Computed values

When Cl migration by the interstitial mechanism in ZrSi2 [Cmcm] (at rest Cl takes a site of Si and pushes that atom out) is calculated with RPBE on rescaled r²SCAN geometries (remark: not checked against measurements; reaching this path from the most stable site may cost more), the activation energy for migration in the (010) plane neglecting zero-point energy is 1.17 eV and the energy barrier to diffusion parallel to the (010) plane with zero-point vibrational energy from r2SCAN is 1.16 eV.